DFT results

crystal	symmetry	case	method	remark	average DOS within approximately ±0.4 eV of the Fermi level [states/eV per atom]
Hf2SSe7Ti2	P3m1, No. 156	scandium replacing titanium (ScTi) (site 2 of 2), 25% Sc	AM05	doubtful: the average over energy may be far from the value at the Fermi level itself, and can even change the other way	0.296
CaCu4P2	R-3m, No. 166	-	BEEF-vdW	-	0.186